DFT results

Compound & Symmetry & Case & Method & Remark & Result \\
\hline
MAX-phase Ti$_2$GaN & - & Ti-site Pb ($\mathrm{Pb_{Ti}}$), 6.25% Pb & DFT-r2SCAN & - & DOS within ~0.4 eV of E$_F$ 0.432 states/eV per atom \\
monoclinic GeS$_2$O$_8$ & C2/m, no. 12 & O-site F ($\mathrm{F_{O}}$) (site 2 of 3), 1 in 24 & r2SCAN+D3(BJ) & - & substitution energy E$_{sub}$ 0.72 eV \\
HfVSnS6 & Cm & - & r2SCAN+D3(BJ) & - & enthalpy of formation -1.12 eV/atom \\
Sc4Ru7Ge6 & Im-3m & As substituting for Ge, 1 in 12 & r2SCAN+SOC & - & substitution energy E$_{sub}$ -0.70 eV \\
Mg2RhBiO6 & R3 & Pt substituting for Rh, 1 in 4 & r2SCAN-L & doubtful: it includes the strain energy of another functional's geometry & substitution energy E$_{sub}$ 1.01 eV \\
tetragonal LaRh$_2$P$_2$ & I4/mmm, no. 139 & (1 0 0) surface, 8.3 Å film & BEEF-vdW & doubtful: it includes the strain energy of another functional's geometry & E$_{surf}$ 1.34 J m-2 \\
trigonal ScHf$_2$N$_3$ & P$\bar{3}$m1, no. 164 & (10$\bar{1}$0) surface, 11.0 Å film & DFT-r2SCAN & - & average nearest-neighbor distance ⟨d$_{NN}$⟩ 2.129 Å; z$_{max}$ − z$_{min}$ of the slab's atomic positions 9.857 Å; minimum nearest-neighbour distance 1.952 Å \\
tetragonal CuHg$_2$BS$_4$ & I$\bar{4}$, no. 82 & - & DFT-r2SCAN & - & cell volume per atom 19.2 Å³/atom \\
monoclinic FeCr$_2$S$_4$ & C2/m, no. 12 & (0 0 1) surface, 15.3 Å film & HSEsol & doubtful: this k-mesh is coarse for a metal & work function φ 5.18 eV \\
Tc2PdPtO8 & P-1 & - & DFT-PBEsol & - & cell volume per atom 10.8 Å³/atom \\
HgZn4STe4 & R3m & (11-20) surface, 6.4 Å film & EV93 & - & VBM depth below vacuum 5.00 eV \\
NpB12 & Fm-3m & - & v2-sregTM & - & DOS within ~0.4 eV of E$_F$ 0.408 states/eV per atom; spin polarization near the Fermi level 66.55 %; largest single-site spin moment (m$_{max}$) 3.199 μB \\
monoclinic YTiSi$_2$O$_7$ & C2, no. 5 & - & HLE16 & - & largest single-site spin moment (m$_{max}$) 1.026 μB \\
Hf2TiCrN4 & I-4m2 & - & DFT-r2SCAN & - & lattice parameter a 4.411 Å; cell length c 8.738 Å; calculated density 10.02 g/cm^3; average nearest-neighbor distance ⟨d$_{NN}$⟩ 2.162 Å; minimum nearest-neighbour distance 2.127 Å \\
trigonal Cd$_4$Zn$_4$S$_5$Te$_3$ & P3m1, no. 156 & neutral Te vacancy ($\mathrm{V_{Te}}$) (next to 1 Cd and 3 Zn), 48-atom cell, from the pure elements & r2SCAN+SOC & doubtful: it includes the strain energy of another functional's geometry & E$_{form}$ 3.21 eV \\
cubic RuCo$_2$Al & Fm$\bar{3}$m, no. 225 & (1 1 0) surface, 8.2 Å film & DFT-PBEsol & - & E$_{surf}$ 2.35 J m-2 \\
tetragonal TiNiAl$_5$ & P4/mmm, no. 123 & - & DFT-HSE06 & - & cell volume per atom 15.2 Å³/atom \\
monoclinic Al$_2$Ga$_3$P$_2$As$_3$ & Cm, no. 8 & - & PET-OMAD-S+D3(BJ) (machine-learned potential) & - & G$_{VRH}$ 39.59 GPa; aggregate Young's modulus Y (VRH) 101.3 GPa; max. Γ phonon freq. (computed cell) 440.7 cm-1; ΔH$_{mix}$ relative to Al$_5$P$_2$As$_3$ (Imm2) and Ga$_5$P$_2$As$_3$ (Imm2) 2.233 meV/atom; isotropic Poisson ratio (VRH) 0.279; calculated Vickers hardness (empirical relation) 5.978 GPa \\
cubic ScWF$_6$ & Fm$\bar{3}$m, no. 225 & W-site Ta ($\mathrm{Ta_{W}}$), 1 in 4 & SCAN & doubtful: it includes the strain energy of another functional's geometry & substitution energy E$_{sub}$ -3.49 eV \\
hexagonal Ti$_6$Ga$_2$P & P$\bar{6}$2m, no. 189 & Ga-site Al ($\mathrm{Al_{Ga}}$), 1 in 6 & PET-OMat-S (machine-learned potential) & - & substitution energy E$_{sub}$ 0.48 eV \\
D022 NbPd$_3$ & I4/mmm, no. 139 & Pd-site Re ($\mathrm{Re_{Pd}}$) (site 1 of 2), 1 in 27 & optPBE-vdW & - & DOS within ~0.4 eV of E$_F$ 0.577 states/eV per atom \\
LaYAlGa & I-4m2 & - & HSEsol & - & DOS within ~0.4 eV of E$_F$ 0.326 states/eV per atom \\
Ag$_2$TcBr$_6$ & - & freestanding sheet & DFT-PBEsol & - & work function φ 5.65 eV \\
rhombohedral MgSnP & R$\bar{3}$m, no. 166 & - & DFT-PBEsol & - & cell volume per atom 26.2 Å³/atom \\
orthorhombic LaRhNiAl$_2$ & Cmme, no. 67 & - & DFT-PBEsol & - & DOS within ~0.4 eV of E$_F$ 0.654 states/eV per atom \\
tetragonal BeHg$_3$Te$_4$ & I$\bar{4}$2m, no. 121 & - & DFT-r2SCAN & - & lattice parameter a 6.350 Å; cell length c 12.59 Å \\
In2Al3P3As2 & Cm & (010) surface, 8.1 Å film & SOGGA & - & theoretical smallest direct gap 1.417 eV \\
cubic Fr$_2$AgSbCl$_6$ & Fm$\bar{3}$m, no. 225 & neutral interstitial O atom ($\mathrm{O_{i}}$), 30-atom cell, from the pure elements & r2SCAN+D3(BJ) & - & E$_{form}$ 2.58 eV \\
SrSeO3 & Pnma & (100) surface, 18.7 Å film & DFT-HSE06 & - & electron affinity (EA) 1.20 eV \\
tetragonal MgLaSn & P4/nmm, no. 129 & neutral La vacancy ($\mathrm{V_{La}}$), 24-atom cell & DFT-r2SCAN & - & DOS within ~0.4 eV of E$_F$ 0.592 states/eV per atom \\
monoclinic AuCuTeSe$_3$ & P2$_1$/m, no. 11 & Te-site Sb ($\mathrm{Sb_{Te}}$), 1 in 4 & DFT-HSE06 & doubtful: it includes the strain energy of another functional's geometry & substitution energy E$_{sub}$ 0.91 eV \\
tetragonal AuAl$_8$ & I4/mmm, no. 139 & (0 0 1) surface, 6.0 Å film & DFT-r2SCAN & - & work function φ 4.63 eV \\